First-principles data

[HSE06 on r²SCAN geometries] a-In-Ga-O (cation ratio In:Ga = 1:2), O atom (neighbours Ga at 1.84 Å (which has 5 O), Ga at 1.94 Å (5 O), Ga at 2.16 Å (4 O); 2.45 Å from the defect) at an O vacancy holding two H (charge 0; as two H on metals; the missing O was bonded to 3 Ga; nearest metals Ga at 1.9 Å, Ga at 2.3 Å, Ga at 2.7 Å, Ga at 3.0 Å and Ga at 3.3 Å) (remark: such values missed their lab check; a learned potential made the glass; includes a lasting rearrangement of the glass): ¹⁷O quadrupole coupling constant (C_Q) = 4.84 MHz, ηQ = 0.44
[r²SCAN molecular dynamics] reconstructed F-terminated amorphous Al2O3, one impact of a neutral 5 eV H atom, 0° incidence (along the normal), aimed 0.1 Å from the top Al atom, passing an F 1.3 Å above the top at 0.84 Å and an Al at the top at 0.10 Å, slab temperature 0 K (remark: one trajectory, not a mean; a learned potential made the glass): kinetic energy of the remaining atoms at the end of the simulation (94 fs) = 0.25 eV, increase in potential energy at the end of the 94 fs run = 0.44 eV, cumulative energy removed by heat-bath damping at the end of the run (t = 94 fs) = 0.01 eV
[PBEsol ΔSCF on r²SCAN+rVV10 geometries] a-SiO2 (4.1 OH/nm²), C atom (in C3H7O2V; bonded to H, O and 2 C) of the adsorbed product of the step O-H* + O-VO(OiPr)2* → (O)2VO(OiPr)* + iPrOH (earlier: VO(OiPr)3 binds at O-H and loses OiPr as iPrOH), coverage 0.69 × 10¹⁴ cm⁻² (remark: its lab check passed, but had no case like this; one small patch, and a learned potential made the glass; the surface is metastable, as it has a lower form; the product may have lower forms): EB(C 1s) (adsorbate-free surface E_vac = 0, calibrated to one experimental line) = 292.50 eV
[PBEsol on HSE06 geometries] ferroelectric orthorhombic HfO2, Sc_{Hf}-Ta_{Hf}, charge -1, spin 1/2, about C1 symmetry, nucleus: Ta with 7 O at 1.98 to 2.33 Å, part of the defect and with the most spin (remark: the electron may be partly the host's own): spin density integrated over the atom's Voronoi cell = 0.603 electrons
[DD-PBE0 on r²SCAN+rVV10 geometries] RP-phase Ba4Zr3O10, (001)-oriented film, biaxial strain -2%, space group Cmce (No. 64) (remark: not checked against measurements; the Ruddlesden-Popper cell can't hold tilts that may lower it): theoretical bandgap energy = 5.4 eV
[ωB97X-D3(BJ)] the reactant complex of the gas-phase oxidative addition Mo(C6H6)(CO)2 + SiH2Cl2 → Mo(SiH2Cl)(C6H6)Cl(CO)2, singlet: S − ΣS(free reactants) at 298 K, 1 bar = -182.7 J/(mol K), r(Mo–H) for the extra bond linking the two reactants = 1.72 Å, order of the additional molybdenum-hydrogen bond between the two reacting species from Mayer analysis = 0.58, Hirshfeld partial charge summed over the first reactant's atoms = 0.32 e
[optB88-vdW//rev-vdW-DF2] I adatom on CH3O-precovered, Si-terminated NbSi2(10-12) (7.8 CH3O per nm²), 1.53 nm² surface supercell (remark: the same calculation in rev-vdW-DF2 missed its lab check on clean surfaces; the surface itself rearranges): adsorption energy E_ads (negative = bound) = -1.86 eV, E_ads − E_ads(clean surface), positive if weaker = 0.91 eV
[r²SCAN on HSE06 geometries] InP, C_{P}-Vac_{P}, charge +1, spin 1/2, about Cs symmetry, nucleus: In with 4 P at 2.55 to 2.60 Å, 8.4 Å from the atom with the most spin, mean of 2 alike (remark: this charge is never the stable one; rough, as it's sensitive to the k-mesh; the isotropic part lacks core polarization; in a test radical the isotropic part was over 25% off the all-electron value): ¹¹⁵In isotropic hyperfine constant = 32.3 MHz, ¹¹⁵In dipolar hyperfine coupling T (A∥ = A_iso + 2T) = 1.79 MHz
[r²SCAN] Al3Hf (space group I4/mmm), free-standing 2.35 nm thick (112) film, D022 structure, 10 atomic layers, 300 K, current along [11-1] (remark: not checked against measurements): ballistic conductance per unit width for a Fermi level shift of -0.2 eV = 10.9 G₀/nm, ballistic conductance per unit width for a Fermi level shift of -0.1 eV = 10.7 G₀/nm, ballistic conductance per unit width for a Fermi level shift of +0.1 eV = 10.0 G₀/nm, ballistic conductance per unit width for a Fermi level shift of +0.2 eV = 9.39 G₀/nm
[HSE06] nitrogen substituting for oxygen near the interface of amorphous Al2O3 on amorphous InGaZnO4, 0.4 Å from interface 2 in a-Al2O3, coordinated by 2 Al and 2 In (remark: one site in one model): net spin moment, q = -1 = 0.00 μB, shortest bond length of the N atom, to Al, charge state -1 = 1.808 Å, atomic charge of N in the intrinsic atomic orbital basis, charge state -1 = -1.06 e
[r²SCAN on HSE06 geometries] cubic Y2O3 (space group Ia-3, #206), N_{O}-N_{O}, charge +2, spin 1, about C2 symmetry, nucleus: O with 4 Y at 2.17 to 2.36 Å, 4.66 Å from the atom with the most spin, mean of 2 alike (remark: in a test radical the isotropic part was over 25% off the all-electron value): isotropic hyperfine parameter a for ¹⁷O = -1.31 MHz, axial component of the ¹⁷O hyperfine tensor, (A∥ − A_iso)/2 = -0.46 MHz
[rev-vdW-DF2//r²SCAN+rVV10] fluorinated monoclinic ZrO2(-111), with 18.0 F per nm², reaction Zr(PEt3)2* + 4 F* → Zr vacancy + ZrF4(PEt3)2(g) at a top Zr atom (originally bonded to 6 F; already out on the surface, 6.4 Å from its lattice site), in a rebuilt form of the surface, 1.33 nm² cell (remark: not checked against measurements; crowded by its periodic images; the surface has many rebuilt forms, and lower ones may exist; the surface is metastable, as it has a lower form): etch product desorption energy = 3.50 eV